compound; case; theory; remark; result
bare TiN(100) slab; "reaction Mo(MeCp)(CO)2(NO) → O* + C8H7MoNO2* (Mo(MeCp)(CO)2(NO) = dicarbonyl(methylcyclopentadienyl)(nitrosyl)molybdenum) at a full inhibitor layer of bis(dimethylamino)dimethylsilane (bound by SiMe2(NMe2)2 → SiC4H12N* + C2H6N*; 1.1 per nm²), A = 1.78 nm² per cell"; optB88-vdW//r²SCAN+rVV10; not checked against measurements; ΔE_rxn (separated reactants → adsorbed products) -2.75 eV
aqueous Si–N bond cleavage in Si(NHSiH3)2F-NHSiH3 (Si3N4 cluster model) by H2O with the assistance of H3PO4; associative attack at 1 molar etchant, with 3 more water molecules included explicitly; ωB97M-V/SMD//B3LYP-D4; "this method missed its lab check; ωB97M-V's Si-N barriers are far below those from measured etch rates"; "in vacuo electronic energy contribution to the free energy of activation at 25 °C 75.9 kJ mol⁻¹; solvation part of ΔG_act (continuum model, T = 25 °C) -5.8 kJ mol⁻¹; zero-point energy contribution to the Gibbs free energy of activation at 25 °C -11.5 kJ mol⁻¹; thermal correction to ΔH‡ at 25 °C (ZPE not included) -4.0 kJ mol⁻¹; -TΔS term in the Gibbs free energy barrier at 25 °C 7.5 kJ mol⁻¹"
amorphous InGaZnO4 cooled from the melt at 270 K/ps; "O atom (bonded to 1 In, 2 Ga and 1 Zn; 3.82 Å from the defect) at interstitial H (charge -1; as H on metal; nearest metals Zn at 1.7 Å, In at 1.8 Å, Ga at 2.5 Å, Zn at 3.3 Å and Zn at 3.3 Å)"; HSE06 on r²SCAN geometries; "such values missed their lab check; a learned potential made the glass; usually not the lowest form at this charge"; ¹⁷O quadrupolar coupling constant C_Q 2.25 MHz
polar orthorhombic (Pca21) HfO2 with In on 6.25% of the cation sites and compensating vacancies on 1.56% of the O sites; (111) layer biaxially strained by 0%, one Hf30In2O63 quasirandom cell, no configurational averaging; r²SCAN+rVV10; not checked against measurements; "unit-cell dimension a 5.239 Å; cell parameter b 5.028 Å; unit-cell dimension along the c axis 5.059 Å"